Q: What does GGA-PBE give for BaAg2SnSe4 [I222] (+3% uniaxial strain along [001], other dimensions held)?
A: The E$_{strained}$ − E$_{unstrained}$ is 2.537 meV atom⁻¹ and the longitudinal stress in uniaxial tension (+) or compression (−) is 0.956 GPa.

Task: estimate the MACE-MPA-0+D3(BJ) (machine-learned potential) result for cubic ordered Al$_{0.25}$Ga$_{0.75}$Sb [P-43m] (under biaxial strain of -3.6% in the (110) plane).
Answer: E$_{strained}$ − E$_{unstrained}$ 25.93 meV atom⁻¹ and mean biaxial stress (tension positive) -4.060 GPa

Task: estimate the GGA-PBEsol result for tetragonal Sr$_{2}$TiSnO$_{6}$ [P4/mmm] ([100] axis strained by +1%, remaining dimensions unchanged).
Answer: E$_{strained}$ − E$_{unstrained}$ 1.027 meV atom⁻¹ and longitudinal stress in uniaxial tension (+) or compression (−) 2.977 GPa

Q: What does EAM (force field) give for FePtPdNi [Pmmm] (-2.4% biaxial strain in the (010) plane)?
A: The E$_{strained}$ − E$_{unstrained}$ is 9.130 meV atom⁻¹ and the mean biaxial stress (tension positive) is -4.950 GPa.

Task: estimate the GFN1-xTB (tight binding) result for zinc-blende BeSe [F-43m] (uniaxial strain ∥ [111]: -3.6%).
Answer: E$_{strained}$ − E$_{unstrained}$ 14.28 meV atom⁻¹ and longitudinal stress in uniaxial tension (+) or compression (−) -7.574 GPa

Task: estimate the HSE result for orthorhombic ordered PbS$_{0.75}$Se$_{0.25}$ [Cmmm] (under biaxial strain of -3% in the (001) plane) (remark: doubtful: it includes the strain energy of another functional's geometry).
Answer: E$_{strained}$ − E$_{unstrained}$ 9.459 meV atom⁻¹

Task: estimate the Stillinger-Weber (force field) result for Zn4Te3S [P-43m] (-0.8% biaxial strain in the (001) plane).
Answer: E$_{strained}$ − E$_{unstrained}$ 1.012 meV atom⁻¹ and mean biaxial stress (tension positive) -0.792 GPa

Q: What does DFT-LDA give for tetragonal CrMn$_{2}$GaN [P4/mmm] (under biaxial strain of -3% in the (001) plane) (remark: doubtful)?
A: The E$_{strained}$ − E$_{unstrained}$ is 38.00 meV atom⁻¹.